Simulation summary

crystal  symmetry  system  theory  remark  result
intermetallic TaMo$_3$(100) surface  C2/m  7.9 Å thick  hybrid DFT (HSE06)  -  DOS within ~0.2 eV of E$_F$ 0.694 states/eV per atom
intermetallic Ti$_3$Ru$_4$Zn(11$\bar{2}$0) surface  R$\bar{3}$m  10.7 Å thick  hybrid DFT (HSE06)  -  calculated band-gap energy 0.0 eV
scandium silver carbide Sc$_2$Ag$_2$C  -  (11$\bar{2}$0)-oriented film, ≈10-Å-thick layer with the outermost Sc substituted by Mg, indices in the ordered crystal's lattice basis  DFT (r2SCAN)  -  vacuum work function 3.9 eV
sodium lithium ruthenium oxide Na$_2$Li$_3$RuO$_4$  C2  -  SevenNet-0 (machine-learned potential)  -  transverse acoustic velocity v$_T$ in polycrystalline form 2.657 km/s; Debye temperature from elastic constants 387.7 K
CdHgSTe  R3m  N substitutional on S, 1 in every 7 substituted  hybrid DFT (HSE06)  doubtful: it includes the strain energy of another functional's geometry  ΔE$_{sub}$ 4.0 eV
intermetallic CsNa$_2$Bi(10$\bar{1}$1) surface  P$\bar{3}$m1  8.9 Å thick  hybrid DFT (HSE06)  -  calculated band-gap energy 0.5 eV
Ti2VGe2  P4/mbm  -  hybrid DFT (HSE06)  -  calculated band-gap energy 0.0 eV
ZrScPSe(11$\bar{2}$0) surface  R3m  9.2 Å thick  HISS  -  calculated band-gap energy 0.0 eV
HgCd$_4$SeTe$_4$(010) surface  Cm  9.1 Å thick  DFT (LDA)  -  E$_{surf}$ 0.3 J m-2
cobalt selenide CoSe$_2$  Fd$\bar{3}$m  (001) surface, 11.9 Å thick  DFT-PBEsol  -  average nearest-neighbor distance 2.287 Å; vertical distance between the film's topmost and bottommost nuclei 9.616 Å; separation of the closest pair of atoms 2.199 Å
intermetallic In$_8$Sn  I4/mmm  -  PET-OMAD-S (machine-learned potential)  doubtful: it relaxed to a cell whose proportions differ from the given one's by over 8%  isotropic shear modulus μ (Hill approximation) 5.20 GPa; VRH-averaged elastic modulus E 14.99 GPa; C$_{11}$ 55.65 GPa; C$_{12}$ 28.85 GPa; C$_{13}$ 41.98 GPa; C$_{33}$ 43.82 GPa
yttrium scandium telluride Y$_2$ScTe$_2$  P4/mbm  -  MACE-MPA-0 (machine-learned potential)  -  bulk elastic modulus 66 GPa